DFT (r2SCAN) predicts that Li₂Mn₅Ga₅ (P3̄m1) has a max. atomic moment of 3.88 μB, a magnetic polarization J of 0.00 T, a spin polarization ratio at the Fermi energy (absolute value) of 0.0 % and a magnetic energy difference ΔE = E_other − EFM (lowest-energy other order) of -70 meV per magnetic atom. r²SCAN+U gives Ag₄Mn₃O₈ (P4₁32) (remark: the magnetic order is undecided) a max. atomic moment of 2.78 μB and a magnetic polarization J of 0.57 T. r²SCAN+U gives FeRh₃O₆ (R3) a max. atomic moment of 3.89 μB, a magnetic polarization J of 0.00 T and a magnetic energy difference ΔE = E_other − EFM (lowest-energy other order) of -2 meV per magnetic atom. DFT (r2SCAN) gives MnAuTe4 (P2/m) a max. atomic moment of 4.11 μB, a magnetic polarization J of 0.27 T, a spin polarization ratio at the Fermi energy (absolute value) of 90 % and a magnetic energy difference ΔE = E_other − EFM (lowest-energy other order) of 24 meV per magnetic atom.